At the HISS+SOC level, a VWTaC3(11-20) slab [P3m1] (film thickness 7.6 Å) shows an electronic density of states near the Fermi level (within about 0.2 eV) of 0.284 states/eV per atom.

According to optB86b-vdW, L10 NiFe [P4/mmm] has an electronic density of states near the Fermi level (within about 0.2 eV) of 0.654 states/eV per atom, an average Fermi velocity of 4.469 10⁵ m/s, a DOS spin polarization near EF of -31.91 % and a highest spin magnetic moment among all atomic sites of 2.528 Bohr magnetons. In experiments on Fe0.5Ni0.5 (alloy, Fm-3m), the ordered moment is 2.54 μB (single crystal, for Fe, 300 K, disordered, neutron scattering).

According to DFT (r2SCAN), the (110) surface of WPd5Cu4 [P4/mmm] (3.9 Å film) has an electronic density of states near the Fermi level (within about 0.2 eV) of 0.675 states/eV per atom.

According to DFT-PBEsol, a Hf3TiIn(010) slab [Cmcm] (film thickness 11.3 Å) has an electronic density of states near the Fermi level (within about 0.2 eV) of 1.178 states/eV per atom.

At the HISS level, an Ir2Rh(001) slab [Immm] (film thickness 12.1 Å) shows an electronic density of states near the Fermi level (within about 0.2 eV) of 0.745 states/eV per atom.

At the DFT (r2SCAN) level, Mn2B (dimanganese boride) [I4/mcm] shows an electronic density of states near the Fermi level (within about 0.2 eV) of 0.772 states/eV per atom.

According to N12, the (10-10) surface of YTaN2 [R-3m] (3.7 Å film) (remark: doubtful) has an electronic density of states near the Fermi level (within about 0.2 eV) of 0.390 states/eV per atom.

According to SCAN+rVV10, Sr2Pd [I4/mcm] has an electronic density of states near the Fermi level (within about 0.2 eV) of 0.476 states/eV per atom.